Computed values

Crystal	Case	Functional	Remark	Result
indium zinc oxide (amorphous, 1 In per 2 Zn)	Zn atom (bonded to 4 O; 3.28 Å from the defect) at interstitial H (charge -1; as H on metal; nearest metals Zn at 1.6 Å, Zn at 1.7 Å, In at 2.8 Å, Zn at 2.8 Å and Zn at 3.3 Å)	HSE06 on r2SCAN geometries	such values missed their lab check; a learned potential made the glass; usually not the lowest form at this charge	⁶⁷Zn quadrupole coupling C_Q (eQV_zz/h) -23.3 MHz
indium zinc oxide (amorphous, 1 In per 5 Zn)	Zn atom (bonded to 4 O at 1.92 to 2.10 Å), undefected host, quenched structure no. 4	HSE06 on r2SCAN geometries	such values missed their lab check; a learned potential made the glass; the sign means little, as η is near 1	⁶⁷Zn quadrupole coupling C_Q (eQV_zz/h) 21.3 MHz
indium zinc oxide (amorphous, 1 In per 3 Zn)	Zn atom (bonded to 4 O at 1.92 to 2.11 Å), undefected host, quenched structure no. 5	HSE06 on r2SCAN geometries	such values missed their lab check; a learned potential made the glass	⁶⁷Zn quadrupole coupling C_Q (eQV_zz/h) 24.4 MHz
InGaZnO4 with an amorphous structure	Zn atom (bonded to 4 O; 3.21 Å from the defect) at an O vacancy with one H 3.5 Å away (charge -1; as H on metal; the missing O was bonded to 3 In and 1 Zn; the metals nearest to the vacant site are Zn at 1.5 Å, Zn at 1.7 Å, Zn at 1.8 Å, Zn at 2.4 Å and Zn at 3.2 Å)	LAK on r2SCAN geometries	such values missed their lab check; a learned potential made the glass; metals trap two of the electrons, and in HSE06 such forms are almost never as stable as charge +1; includes a lasting rearrangement of the glass	⁶⁷Zn quadrupole coupling C_Q (eQV_zz/h) 21.5 MHz
indium zinc oxide (amorphous, 2 In per 1 Zn)	Zn atom (bonded to 4 O; 3.60 Å from the defect) at an O vacancy (charge 0; the missing O was bonded to 3 In; nearest metals In at 1.6 Å, In at 2.0 Å, In at 2.1 Å, Zn at 3.6 Å and Zn at 3.6 Å)	r2SCAN	such values missed their lab check; a learned potential made the glass; the sign means little, as η is near 1	⁶⁷Zn quadrupole coupling C_Q (eQV_zz/h) 11.2 MHz; asymmetry parameter of the nuclear quadrupole interaction 0.98
amorphous In-Ga-Zn-O (In:Ga:Zn = 2:1:3)	Zn atom (bonded to 5 O; 2.56 Å from the defect) at interstitial H (charge +1; as a hydroxyl; nearest metals In at 2.4 Å, Zn at 2.4 Å, Zn at 2.5 Å, Zn at 2.6 Å and Zn at 2.7 Å)	LAK on r2SCAN geometries	such values missed their lab check; a learned potential made the glass	⁶⁷Zn quadrupole coupling C_Q (eQV_zz/h) -7.5 MHz
gallium zinc oxide (amorphous, 1 Ga per 1 Zn)	Zn atom (bonded to 5 O; to 4 O without the defect; 3.97 Å from the defect) at interstitial H (charge -1; as a hydroxyl; nearest metals Zn at 2.2 Å, Zn at 2.4 Å, Ga at 2.5 Å, Ga at 3.0 Å and Ga at 3.0 Å)	LAK on r2SCAN geometries	such values missed their lab check; a learned potential made the glass; metals trap two of the electrons; includes a lasting rearrangement of the glass	⁶⁷Zn quadrupole coupling C_Q (eQV_zz/h) 16.9 MHz
gallium zinc oxide (amorphous, 1 Ga per 2 Zn)	Zn atom (bonded to 3 O; to 4 O without the defect; 2.52 Å from the defect) at an O vacancy (charge +2; the missing O was bonded to 1 Ga and 3 Zn; nearest metals Zn at 2.1 Å, Zn at 2.3 Å, Zn at 2.5 Å, Ga at 3.1 Å and Zn at 3.3 Å)	HSE06 on r2SCAN geometries	such values missed their lab check; a learned potential made the glass; includes a lasting rearrangement of the glass	⁶⁷Zn quadrupole coupling C_Q (eQV_zz/h) 50.1 MHz
gallium zinc oxide (amorphous, 1 Ga per 5 Zn)	Zn atom (bonded to 4 O; to 3 O without the defect; 3.90 Å from the defect) at interstitial H (charge -1; as H on metal; nearest metals Zn at 1.6 Å, Zn at 1.7 Å, Zn at 3.1 Å, Zn at 3.5 Å and Ga at 3.5 Å)	HSE06 on r2SCAN geometries	such values missed their lab check; a learned potential made the glass; usually not the lowest form at this charge; includes a lasting rearrangement of the glass	⁶⁷Zn quadrupole coupling C_Q (eQV_zz/h) 18.6 MHz
gallium zinc oxide (amorphous, 2 Ga per 1 Zn)	Zn atom (bonded to 4 O; 3.10 Å from the defect) at an O vacancy (charge +2; the missing O was bonded to 2 Ga and 1 Zn; nearest metals Ga at 2.3 Å, Ga at 2.5 Å, Ga at 2.6 Å, Zn at 3.1 Å and Ga at 3.4 Å)	r2SCAN	such values missed their lab check; a learned potential made the glass	⁶⁷Zn quadrupole coupling C_Q (eQV_zz/h) 20.6 MHz; asymmetry parameter of the nuclear quadrupole interaction 0.63
indium zinc oxide (amorphous, 1 In per 1 Zn)	Zn atom (bonded to 4 O; 2.34 Å from the defect) at interstitial H (charge -1; as a hydroxyl; nearest metals Zn at 2.3 Å, Zn at 2.5 Å, In at 2.8 Å, Zn at 3.3 Å and In at 3.3 Å)	r2SCAN	such values missed their lab check; a learned potential made the glass; it may ionize in a larger cell; metals trap two of the electrons, and in HSE06 such forms are almost never as stable as charge +1	⁶⁷Zn quadrupole coupling C_Q (eQV_zz/h) 31.2 MHz; asymmetry parameter of the nuclear quadrupole interaction 0.15